Computed values

HSE06 predicts that TiIrP (space group F-43m) has a calculated direct band gap of 2.175 eV.